Simulation summary

PBE+D3(BJ) gives Mo3 Se1 Te7 W1 (space group Pm) a mean interlayer distance of 13.21 angstrom.
rev-vdW-DF2 gives Mo1 Se1 Te3 W1 (space group C2/m) a mean interlayer distance of 6.969 angstrom.
r2SCAN+D3(BJ) predicts that orpiment (As$_{2}$S$_{3}$) (space group P2$_{1}$/c) has a mean interlayer distance of 4.804 angstrom.
r2SCAN+D3(BJ) predicts that In4 S2 Se1 Te1 (space group Pm) has a mean interlayer distance of 8.581 angstrom.
r2SCAN+rVV10 gives W2Te3S (space group Cm) a mean interlayer distance of 7.187 angstrom.
PBE+D3(BJ) predicts that Hf2SnS6 (space group C2/m) has a mean interlayer distance of 5.806 angstrom.
r2SCAN+D3(BJ) gives Pt2SSe3 (space group Pm) a mean interlayer distance of 5.223 angstrom.
PBE+D3(BJ) gives Bi2 Sb2 Se1 Te5 (space group C2/m) a mean interlayer distance of 9.971 angstrom.
PBE+D3(BJ) gives Mo3 S8 W1 (space group Cm) a mean interlayer distance of 5.995 angstrom.
PBE+D3(BJ) gives ZrTi2SnS8 (space group Pm) a mean interlayer distance of 5.655 angstrom.
PBE+D3(BJ) predicts that S1 Se3 Sn2 (space group Pm) has a mean interlayer distance of 5.961 angstrom.
rev-vdW-DF2 predicts that Ba1 F8 Pb1 Sn2 (space group C2/m) has a mean interlayer distance of 7.247 angstrom.
rev-vdW-DF2 predicts that a two-dimensional crystal of rhombohedral GeSe (space group R3m) (2 ML) (remark: doubtful) has a mean interlayer distance of 4.532 angstrom.
r2SCAN+D3(BJ) predicts that I2 Te2 Th1 (space group C2/m) has a mean interlayer distance of 7.290 angstrom.
PBE+D3(BJ) predicts that TaMoSe4 (space group Cm) has a mean interlayer distance of 6.195 angstrom.
PBE+D3(BJ) gives Pd1 Pt1 S4 (space group P2/m) a mean interlayer distance of 4.553 angstrom.
PBE+D3(BJ) predicts that Mo1 S1 Se1 (space group Cm) has a mean interlayer distance of 6.209 angstrom.
r2SCAN+D3(BJ) predicts that Bi1 Sb1 Se1 Te2 (space group Pm) has a mean interlayer distance of 10.23 angstrom.
PBE+D3(BJ) gives W2Se3S (space group Cm) a mean interlayer distance of 6.338 angstrom.
PBE+D3(BJ) gives Mo1 S3 Te1 V1 (space group Pm) a mean interlayer distance of 6.197 angstrom.
PBE+D3(BJ) gives Hf3ZrSe7Te (space group Cm) a mean interlayer distance of 6.175 angstrom.
rev-vdW-DF2 predicts that Nb1 S4 W1 (space group Cm) has a mean interlayer distance of 6.012 angstrom.
PBE+D3(BJ) gives Hf1 S2 Se2 Sn1 (space group P2/m) a mean interlayer distance of 5.918 angstrom.
PBE+D3(BJ) gives S5 Ta3 Te1 (space group Cm) a mean interlayer distance of 6.225 angstrom.